{"compound": "Cl diffusion along the Σ3(112)[1-10] symmetric tilt GB in fcc Ir", "method": "GGA-PBEsol", "remark": "the same calculation in r2SCAN missed its lab check", "relative energy of substitutional Cl, referenced to the most stable Cl state there [eV]": 0.00, "ΔE(Cl_Ir–V_Ir) vs. the lowest-energy Cl configuration there [eV]": 0.85, "ΔE_int for Cl (interstitial or interstitialcy, relative to the most stable Cl state there) [eV]": 2.00}